When N replacing O (NO) in ordered Hf0.5Zr0.5O2 [Pc] (O site, 2 Hf + 1 Zr neighbours at a mean 2.11 Å, net moment 1 μB at charge +2 and 0 μB at charge +1, metastable form at charge +1) is calculated with r2SCAN meta-GGA (remark: such values missed their lab check), the Franck–Condon relaxation energy in charge state +2 after a vertical transition from charge state +1 is 1.16 eV, the dimensionless Huang–Rhys coupling constant S for the defect relaxing in charge state +2 from its charge +1 geometry is 29, the effective phonon energy ħΩ in charge state +2, along the +2/+1 configuration coordinate is 34 meV, the Franck–Condon relaxation energy in charge state +1 after a vertical transition from charge state +2 is 1.16 eV, the dimensionless Huang–Rhys coupling constant S for the defect relaxing in charge state +1 from its charge +2 geometry is 33 and the effective phonon energy ħΩ in charge state +1, along the +2/+1 configuration coordinate is 30 meV.